Computed values

We ran transition-state theory on HSE06-D3(BJ)//r2SCAN+rVV10 on the reaction GeH4(g) → GeH3* + H* (dissociative adsorption) at the two atoms of one dimer (bare Si and bare Si) on biaxially strained (+1.5%) clean Si(001)-(2×1) (2.44 nm² surface cell) (remark: r2SCAN+rVV10 missed its lab check on barriers) and found that its log10 of the rate constant of crossing the barrier in s⁻¹ (from the adsorbed state, 800 °C) is 10.7 and its log10 of the rate constant of crossing the barrier in s⁻¹ (from the adsorbed state, 1000 °C) is 11.0.

When CHCHC adsorbed on Co(0001) is calculated with rev-vdW-DF2 (remark: this method missed its lab check), the formation energy (against CH4(g) and H2(g)) is 3.45 eV.

When an N atom (in NH; bonded to H, and to N and Si of the surface) of reacted NH (turned into H3N2 (with NH2 from the slab, on Si)) on β-Si3N4(0001) with 6.0 NH2 and 6.0 NH per nm² (coverage 0.67 per nm²) is calculated with r2SCAN ΔSCF on r2SCAN+rVV10 geometries (remark: not checked against measurements; other products may be lower), the core-level N 1s binding-energy shift (relative to N bonded to 3 H in gaseous NH3) is -2.81 eV, the initial-state part of the N 1s shift (relative to N bonded to 3 H in gaseous NH3) is -0.24 eV and the final-state (screening) part of the N 1s shift (relative to N bonded to 3 H in gaseous NH3) is -2.57 eV.

We ran r2SCAN meta-GGA on tin replacing zirconium in zircon (ZrSiO4) and found that its distance from the Sn atom to its nearest neighbour, O (charge 0) is 2.10 Å and its displacement of the Sn atom from the lattice site (charge 0) is 0.00 Å.

We ran ωB97M-V/SMD//B3LYP-D4 on the attack of aqueous HF that severs the Zn–O bond of Zn(OH)(H2O)2–OIn(OH)2(H2O) (a molecular model of indium, gallium, zinc or tin oxides such as IGZO or ITO) (3 additional explicit waters, etchant concentration 1 mol/L, via initial coordination of the entering group to the metal) (remark: this method missed its lab check; the change with temperature is unreliable; the metal has fewer neighbors than in many solids, so may react far more easily than its film; the metal may hold too few waters; ωB97M-V's barriers on metals are below measured ones; forms with a further bridge, which can be much lower, were left out) and found that its Gibbs energy barrier at 80 °C (largest rise from the reactants or any minimum reached first) is 36.6 kJ/mol and its log10 of the Eyring rate per bond in s⁻¹ (80 °C, 1 mol/L of etchant) is 7.5.

We ran r2SCAN+rVV10//rev-vdW-DF2 on the dissociation of adsorbed CuF into adsorbed Cu and F on Cu(111) (remark: the same calculation in rev-vdW-DF2 missed its lab check) and found that its activation barrier from the adsorbed reactant is 0.17 eV and its energy of the transition state relative to the gas-phase reactant is -2.75 eV.

We ran PBEsol ΔSCF on r2SCAN+rVV10 geometries on an F atom (bonded to Mo, and to Mo of the surface; F-Mo 1.96 Å, F-surface Mo 2.23 Å; one of 2 alike) of intact adsorbed MoF6 on bare Mo(110) (coverage 0.89 per nm²) (remark: not checked against measurements; at best metastable, as a reacted form is lower) and found that its core-level F 1s binding-energy shift (relative to F bonded to Mo in gaseous MoF6, after adding the adsorbate-free surface's work function) is -3.33 eV.

We ran r2SCAN + T-matrix and Boltzmann transport on a substitutional magnesium atom in germanium (Ge) ([defect] = 1×10²⁰ cm⁻³, q = -2, ignoring scattering from mobile carriers) (remark: this method missed its lab check on dopants that give free carriers) and found that its lattice thermal conductivity at 200 K is 49.3 W/(m K), its lattice thermal conductivity at 400 K is 28.2 W/(m K) and its lattice thermal conductivity at 600 K is 19.9 W/(m K).

When an adlayer of Cp on Si-terminated hexagonal MoSi2(10-11) (surface cell area 1.78 nm²) is calculated with r2SCAN+rVV10//rev-vdW-DF2 (remark: not checked against measurements), the mean formation energy per adsorbate (0.6 per nm², against CH4(g) and H2(g)) is 5.97 eV and the mean formation energy per adsorbate (1.7 per nm², against CH4(g) and H2(g)) is 6.14 eV.

When hexanethiol adsorbed on non-crystalline Al2O3 with 7.2 surface OH groups per square nanometer (1.11 nm² supercell) is calculated with r2SCAN+rVV10 (remark: crowded by its periodic images; one patch of a glass that a learned potential made; the slab has a lower form), the change in the cell's dipole moment on adsorption (positive if its positive end points outward) is 0.22 e Å and the zero-point correction to the adsorption energy is 0.06 eV.

When an O atom (bonded to 1 In, 1 Ga and 1 Zn; 3.49 Å from the defect) at interstitial H (charge -1; as a hydroxyl; nearest metals Ga at 2.5 Å, Zn at 2.7 Å, In at 3.0 Å, In at 3.2 Å and Zn at 3.6 Å) in amorphous InGaZnO4 (a-InGaZnO4) is calculated with r2SCAN meta-GGA (remark: such values missed their lab check; a learned potential made the glass; metals trap two of the electrons, and in HSE06 such forms are almost never as stable as charge +1; includes a lasting rearrangement of the glass; the sign means little, as η is near 1), the quadrupole coupling C_Q of ¹⁷O is -4.67 MHz and the field-gradient asymmetry η is 0.95.

When a double selenium vacancy on neighbouring sites of one atomic plane in unsupported monolayer GaSe is calculated with r2SCAN+rVV10+SOC (remark: such values missed their lab check), the transition level above valence band (0/-1) is 1.39 eV, the transition level below conduction band (0/-1) is 1.18 eV, the transition level relative to the vacuum level (0/-1) is -4.67 eV, the transition level above valence band (-1/-2) is 2.33 eV, the transition level below conduction band (-1/-2) is 0.24 eV and the transition level relative to the vacuum level (-1/-2) is -3.73 eV.

We ran GGA-PBEsol on randomly placed Si atoms on Ti sites in pentatitanium trisilicide (Ti5Si3) (#193) (defect-to-lattice-site ratio 6.2:100, corresponding to 10% of the titanium positions) and found that its shortest distance from Si to the nearest Si is 2.37 Å, its shortest distance from Si to the nearest Ti is 2.42 Å and its shortest distance from Ti to the nearest Ti is 2.49 Å.

When the reaction O-H* + Hf(MeCp)2Me(OMe) → O-Hf(MeCp)2Me* + MeOH (Hf(MeCp)2Me(OMe) = methoxo(methyl)bis(methylcyclopentadienyl)hafnium) at a full inhibitor layer of butylphosphonic acid (bound by BuPO3H2 + OH* → PC4H10O3* + H2O; 3.4 per nm²), less one molecule per cell, on non-crystalline SiO2 with 4.1 surface OH groups per square nanometer (1.45 nm² supercell) is calculated with optB88-vdW//r2SCAN+rVV10 (remark: not checked against measurements; a spectator ligand has slipped on or left its metal; one patch of a glass that a learned potential made; the separated products may be too high; the slab has a lower form), the reaction energy (from the separated reactants to the separated products) is 0.48 eV.

We ran ωB97M-V//ωB97X-D3(BJ) on the gas-phase dissociation GeMe3(NH2) → GeMe2(NH2) + CH3 (remark: not checked against measurements) and found that its bond dissociation energy at 0 K is 3.32 eV.

When MoCl5* decomposition to MoCl4* + Cl* over Mo/N-terminated β-Mo2N(001) is calculated with r2SCAN+rVV10//rev-vdW-DF2 (remark: this method puts whole depositions too far uphill; may include the slab's own magnetism), the reaction energy (each species adsorbed separately) is -1.10 eV.